DFT results

Task: estimate the r2SCAN meta-GGA result for CoAuSn6 (space group No. 148).
Answer: calculated bandgap energy 0.00 eV

Task: estimate the rev-vdW-DF2 result for CuAgAu2O4 (space group No. 11).
Answer: calculated bandgap energy 0.00 eV

Q: What does GGA-PBEsol give for FeCo5 (space group No. 189)?
A: The calculated bandgap energy is 0.00 eV.

As measured, bulk TeO2 (α, P41212) has an optical gap of 3.75 eV.
Q: What does TM give for the (101) surface of α-TeO2 (space group P41212) (8.1 Å film)?
A: The calculated bandgap energy is 2.43 eV.

Q: What does sX-LDA give for a 2D form of tellurium disulfide (space group No. 5) (4 ML)?
A: The calculated bandgap energy is 1.89 eV.

Q: What does HSE12 give for Y6CoCu5 (space group No. 71)?
A: The calculated bandgap energy is 0.00 eV.

Task: estimate the HSE06 hybrid DFT result for a (100)-oriented slab of Y2Ge3N4O3 (thickness: approx. 8 Å, indexing: ordered cell).
Answer: calculated bandgap energy 1.90 eV

Q: What does HSE06+D3(BJ) give for Yb3LuO4Cl4 (space group No. 6) (remark: 4f levels left out)?
A: The calculated bandgap energy is 6.04 eV.

Task: estimate the r2SCAN meta-GGA result for a (010) film of WSi2C3 (about 14 Å thick (on the ordered crystal's own axes), with Sn for the outermost C).
Answer: calculated bandgap energy 0.00 eV

Q: What does GGA-PBEsol give for a (001)-oriented slab of Ni2Al5 (with a thickness of about 10 Å)?
A: The calculated bandgap energy is 0.00 eV.

Q: What does HSE12s+SOC give for a (100)-oriented slab of MgLaY (approx. thickness 8 Å, Cd instead of the outermost Mg)?
A: The calculated bandgap energy is 0.00 eV.

Q: What does HSE06 hybrid DFT give for PbN3Br (space group No. 11)?
A: The calculated bandgap energy is 3.91 eV.

Q: What does GGA-PBEsol give for the Nb2MnPd(110) surface (space group No. 123) (6.1 Å thin film)?
A: The calculated bandgap energy is 0.00 eV.

Task: estimate the HSE06 hybrid DFT result for Ti3Pt2NiGe3 (space group No. 44).
Answer: calculated bandgap energy 1.07 eV

Q: What does vdW-DF give for the V4Pd(010) surface (space group No. 69) (6.4 Å thin film)?
A: The calculated bandgap energy is 0.00 eV.

Q: What does r2SCAN+SOC give for the RbSrCl3(001) surface (space group No. 62) (7.6 Å thin film)?
A: The calculated bandgap energy is 5.27 eV.